Formula, System, Method, Result
transition state of neutral hydrolysis of the Ti-O bond in Ti(OH)3-OTi(OH)3 (TiO2 cluster) in aqueous solution, "2 further explicit waters, in pure water, hydrolysis; at this point: Ti-O breaks", ωB97M-V/SMD//B3LYP-D4, Wiberg bond index (WBI) for the Ti-O bond to the departing group 0.06; q_IAO(central Ti) 1.52 e; intrinsic atomic orbital (IAO) charge of the departing oxygen -0.80 e
second intermediate in the aqueous cleavage of the Ti-O bond of TiF3-OSi(OH)3 (a cluster model of a silicate of Ti) by HCl, "3 further explicit waters, etchant at 1 mol/L, its parts already together, a path on which the metal first binds the new group; at this point: with the bond whole and a new group other than water on the metal", ωB97M-V/SMD//B3LYP-D4, Wiberg bond index (WBI) for the Ti-O bond to the departing group 0.33; q_IAO(central Ti) 1.52 e; intrinsic atomic orbital (IAO) charge of the departing oxygen -0.86 e; Wiberg bond order of the new Ti–Cl bond 0.86